Calculations on MgZn<sub>5</sub>S<sub>4</sub>Se<sub>2</sub> (P3m1) with HSE12+SOC yield a calculated smallest valence-to-conduction band gap at the same k-point of 3.004 eV.
Calculations on Ag<sub>4</sub>SiGeSe<sub>6</sub> (Cm) (at the lattice parameters of Ag<sub>4</sub>SiGeS<sub>6</sub>) with r²SCAN (remark: doubtful: the gap is so narrow that the bands may be crossed or inverted) yield a calculated band gap of 0.12 eV.
Calculations on Sr<sub>3</sub>CaSO<sub>3</sub> (Amm2) with PBEsol yield an E<sub>form</sub> of -2.57 eV/atom.
With GFN1-xTB (tight binding), we obtain for PbGe<sub>7</sub> (I-42m) a frequency of the lowest Γ-point optical mode (negative values denote imaginary frequencies) of 46.25 cm⁻¹.
Calculations on Ti<sub>3</sub>Nb<sub>2</sub>Zn (Cmmm) (at the lattice parameters of Ti<sub>3</sub>Mo<sub>2</sub>Zn) with LDA (VWN) yield a calculated band gap of 0.00 eV.
Calculations on In<sub>4</sub>GaP<sub>4</sub>As (Imm2) with GFN1-xTB (tight binding) yield an atomic volume of 25.8 Å³/atom.
Calculations on MgSi<sub>2</sub>O<sub>5</sub> (Cmcm) with PET-MAD-S 1.6 (machine-learned potential) (remark: without LO-TO splitting) yield a highest optical phonon frequency at Γ of 920 cm⁻¹.
Calculations on BaEu4Li (P4/mmm) with r²SCAN yield a bulk elastic modulus of 12 GPa.